Formula	System	Method	Remark	¹⁷O quadrupole coupling constant (C_Q) [MHz]	EFG asymmetry parameter η
amorphous form of InGaZnO<sub>4</sub>	O atom (bonded to 3 In and 1 Zn at 2.06 to 2.20 Å), non-defective cell, melt-quench realization 3	r²SCAN	such values missed their lab check; a learned potential made the glass	1.97	0.08